formula & space group & case & theory & E_form [eV atom⁻¹] \\
\hline
C4AsP3Te2 & - & atomically thin sheet & DFT-PBEsol & 0.71 \\
monoclinic ordered MgIn0.5Al1.5O4 & Cm & - & MACE-MPA-0 (machine-learned potential) & -2.75 \\